| Crystal | Symmetry | Functional | Remark | Total magnetic moment per atom [μB per atom] |
|---|---|---|---|---|
| Bi₂AgSbO₆ | Pbcn | r²SCAN+rVV10 | - | 0.00 |
| Mo₃GaO₆ | Ia-3 | r²SCAN+U | - | 0.00 |
| Mn₃YO₅ | P6₃/mmc | r²SCANh | - | 0.00 |
| FeCa₂N₃ | C2/c | r²SCAN | - | 0.00 |
| CrSi₃ | Pmma | r²SCAN | the magnetic order is undecided | 0.00 |
| Zr₆NS₈O₃₃F₉ | P1 | r²SCAN | - | 0.00 |
| VBSeS3 | C2/m | r²SCAN+rVV10 | the magnetic order is undecided | 0.23 |
| Sc₃BiTe₆ | R3m | r²SCAN+rVV10 | - | 0.00 |
| ZrO₂ | P4₂/nmc | HSE | - | 0.00 |
| ScB | Pmmm | r²SCAN | - | 0.00 |
| NiMg₂P₂ | P6₃/mmc | r²SCAN+rVV10 | - | 0.08 |
| Na₄B₂O₅ | C2/c | r²SCAN | - | 0.00 |